Simulation summary

With r2SCAN meta-GGA, we obtain for vacancy-mediated migration of magnesium in Zr (P63/mmc) (replacing zirconium, with a zirconium-site vacancy as its partner) a m_Mg, lowest-energy state of 0 Bohr magnetons, a ground-state relaxation volume of -11.6 Å3 and a minimum Mg-Zr distance in the ground state of 3.16 angstrom.